Simulation summary

| formula | symmetry | theory | result |
|---|---|---|---|
| Co2Sc3F15 | Pmm2 | r2SCAN+U | largest atomic moment 3.14 μB; magnetisation 0.00 T; lead of parallel spins over the best other order -99 meV per magnetic atom |
| rhombohedral NiV(BO₃)₂ | R3̄ | r2SCAN+U | magnetic moment 0.0 μB per atom |
| tetragonal CsNbO₃ | P4mm | r²SCAN | density 5.03 g/cm³; energy above competing phases 54 meV/atom; cohesive energy 5.81 eV/atom |
| rhombohedral CrH₃TeO₆ | R3 | r²SCAN | magnetic moment 0.3 μB per atom |